r²SCAN gives Sc<sub>4</sub>RhPd<sub>2</sub>In intermetallic (R-3m) a states at the Fermi level per eV per atom of its element (Sc 3d) of 0.44, a states at the Fermi level per eV per atom of its element (Rh 4d) of 0.25, a states at the Fermi level per eV per atom of its element (Pd 4d) of 0.20, a states at the Fermi level per eV per atom of its element (In 5s) of 0.016 and a states at the Fermi level per eV per atom of its element (In 5p) of 0.46.
r²SCAN predicts that Y4PtTeS2 (P2/m) has a plasma frequency of 2.94 eV, a rms Fermi velocity of 3.62 ×10⁵ m/s, a resistivity times mean free path of 21.9 ×10⁻¹⁶ Ω m², a lowest plasma frequency of 2.51 eV, a highest plasma frequency of 3.20 eV and a resistivity times mean free path along best axis of 19.2 ×10⁻¹⁶ Ω m².
r²SCAN predicts that Mg<sub>2</sub>Rh<sub>4</sub>GaSn intermetallic (P4/mmm) has a states at Fermi level with spin-orbit coupling of 0.19 per eV per atom.
r²SCAN predicts that La5Ge5Si2 (C2/m) has an electrons per atom (filled shells, Ge 4p) of 2.8, a band centre from the Fermi level (filled shells, Ge 4p) of -2.38 eV, an electrons per atom (filled shells, Si 3p) of 2.7 and a band centre from the Fermi level (filled shells, Si 3p) of -3.44 eV.
r²SCAN predicts that La3AgSnS7 (P63, no. 173) has a field gradient Vzz (Sn) of -4.08 ×10²¹ V/m² and a field gradient's asymmetry (Sn) of 0.00.
r²SCAN+rVV10 predicts that In<sub>2</sub>ORb<sub>2</sub>Sb<sub>2</sub> (C2/m) has a quadrupole coupling size (In) of 64.4 MHz, a highest NQR line (In) of 10.7 MHz, a field gradient Vzz (Sb) of -7.88 ×10²¹ V/m², a field gradient's asymmetry (Sb) of 0.77, a quadrupole coupling size (Sb) of 103 MHz and a highest NQR line (Sb) of 28.4 MHz.
r²SCAN gives LaRh<sub>5</sub>Sb<sub>2</sub> (lanthanum rhodium antimonide) (Immm) an absorption of a small sphere in water (400 to 700 nm) of 17 μm²/μm³ and an absorption of a small sphere in water (700 to 1350 nm) of 4.3 μm²/μm³.
r²SCAN gives V6AlSb (Amm2) a resistivity times mean free path along worst axis of 41.1 ×10⁻¹⁶ Ω m² and a spin polarisation of current of 30 %.